According to r2SCAN+rVV10, a free-standing (010) film of 6 cation layers cut from polar orthorhombic (Pca21) HfO2 (polar axis c, with 1 × (O added as a peroxide) on each face per 26 Å² cell) (remark: not checked against measurements) has a polar displacement ratio u_mid/u_bulk (mid-film component along u_bulk) of 89 %, a modulus of the in-plane polar displacement uIP (cations relative to anions, slab centre) of 0.261 Å and a magnitude of the out-of-plane cation off-centering relative to the anions at the slab center of 0.000 Å.
According to r2SCAN+rVV10, a free-standing (010) slab of polar orthorhombic (Pca21) Hf0.5Zr0.5O2 with 6 cation layers (Ps along c, interleaved Hf and Zr atomic layers, double-sided HF adsorption, 1 per side per 27 Å² cell) (remark: not checked against measurements) has a polar displacement ratio u_mid/u_bulk (mid-film component along u_bulk) of 109 %, a modulus of the in-plane polar displacement uIP (cations relative to anions, slab centre) of 0.315 Å and a magnitude of the out-of-plane cation off-centering relative to the anions at the slab center of 0.000 Å.
At the r2SCAN+rVV10 level, a wurtzite ZnO (0001) slab model (space group P63mc, 6 cation layers, no substrate) (2×2 cell (36 Å²), adsorbed ion pairs at 2 per cell, Cl⁻ on the positive face, H⁺ on the negative face) (remark: not checked against measurements) shows a polar displacement ratio u_mid/u_bulk (mid-film component along u_bulk) of 103 %, a modulus of the in-plane polar displacement uIP (cations relative to anions, slab centre) of 0.002 Å and a polar displacement of cations relative to anions at the film center, toward the positive surface of 0.641 Å.
According to r2SCAN+rVV10, a free-standing (111) slab of polar orthorhombic (Pca21) ZrO2 with 3 cation layers (polar along c, F⁻ addition (positive face) paired with O-to-F exchange (negative face), 1 of each per cell, in-plane area 46 Å²) (remark: not checked against measurements) has a polar displacement ratio u_mid/u_bulk (mid-film component along u_bulk) of 102 %, a modulus of the in-plane polar displacement uIP (cations relative to anions, slab centre) of 0.227 Å and a polar displacement of cations relative to anions at the film center, toward the positive surface of 0.187 Å.
At the r2SCAN+rVV10 level, a wurtzite GaN (10-10) slab model (space group P63mc, 6 cation layers, no substrate) (2×1 supercell, 3 HF adsorbed on each surface per 33 Å² cell) (remark: not checked against measurements) shows a polar displacement ratio u_mid/u_bulk (mid-film component along u_bulk) of 100 %, a modulus of the in-plane polar displacement uIP (cations relative to anions, slab centre) of 0.640 Å and a magnitude of the out-of-plane cation off-centering relative to the anions at the slab center of 0.000 Å.